Compound  System  Functional  Remark  Solution energy relative to bixbyite Gd2O3 and monoclinic HfO2 [eV per Gd]
freestanding Hf0.5Zr0.5O2 membrane with (001) faces and 6 cation layers, derived from the polar oIII polymorph (Pca2_1)  polar axis c, Hf and Zr in alternate planes, 1×2 cell, with 2 × (OH⁻ added on the positive face and H⁺ added on the negative face), doped with 2 Gd for Hf and 1 O vacancy per 53 Å² cell, dopants in the outermost cation layer at the polarization's positive face  PBEsol on r²SCAN+rVV10 geometries  not checked against measurements; includes a lasting rearrangement of the host  -0.354